## amorphous InGaZnO₄ generated with a cooling rate of 270 K/ps, O atom (bonded to 1 In, 1 Ga and 2 Zn; 2.50 Å from the defect) at an O vacancy holding two H (charge 0; as two H on metals; the missing O was bonded to 2 In and 2 Ga; nearest metals Ga at 1.8 Å, In at 2.1 Å, Ga at 2.4 Å, In at 2.5 Å and In at 3.6 Å)
LAK on r²SCAN geometries results
remark: such values missed their lab check; a learned potential made the glass; the sign means little, as η is near 1
¹⁷O C_Q: 4.72 MHz